Computed values

Formula, Symmetry, System, Theory, Remark, Result, experimental value
CuInTe2, Pmc21, -, r2SCAN+rVV10, -, elastic shear modulus 21 GPa; Young's modulus E 56 GPa, "CuInTe2 (chalcopyrite, I-42d): Young's modulus = 64 GPa (ultrasound)"
Sc2GaTe, "P2_1/m, No. 11", -, r²SCAN, -, mean atomic volume 22.5 Å^3/atom, -
Tl3PbAl7S13, "R3c, No. 161", -, DD-r2SCANH with spin-orbit coupling, -, "DD-r²SCANH direct–fundamental gap difference Eg,dir − Eg 0.00 eV", -
MoRe2Al6, C222, -, r²SCAN, -, ρ 7.97 g/cm3; formation energy with respect to competing phases 89 meV per atom; E_coh 4.98 eV per atom; total DOS at the Fermi energy 0.38 per eV per atom, -
Ca8Cr7NbO32, "I222, No. 23", -, r2SCAN+U, the magnetic order is undecided, largest atomic magnetic moment 0.17 μ_B; saturation magnetisation μ_0M_s 0.02 T; energy by which FM order is favored over the best competing order 0.0 meV per magnetic atom, -
WP2O7, "I-42d, No. 122", -, r²SCAN, -, ρ 4.67 g/cm3; formation energy with respect to competing phases 81 meV per atom; E_coh 5.59 eV per atom; total DOS at the Fermi energy 0.05 per eV per atom, -
Rh2Hg5As4, P4/mnc, -, r2SCAN+rVV10, -, E_f -0.03 eV per atom, -
Sr2FeAlO5, "Ima2, No. 46", element: O, r2SCAN+U, -, O vacancy formation energy E_vac at the surface 2.14 eV, -